Simulation summary

## rocksalt SrO in No. 225
MVS results
me*: 0.51 m_0
experiment: electron mass 0.77 m_e (polaron, Hall mobility)

## intermetallic AgCu6In in No. 187
r2SCAN meta-GGA results
ΔHf: 0.0 eV per atom

## Fe4MnCoPt4Ni2 in No. 99, 2 + 2 superlattice
r2SCAN meta-GGA results
N(E) within ~0.4 eV of EF: 0.693 states/eV per atom
spin polarisation near the Fermi level: -59.10 %
largest single-site spin moment (m_max): 3.852 μ_B

## Ru2BC in P-6m2, 2 + 2 superlattice
MS-PBEl results
cell volume per atom: 10 Å³/atom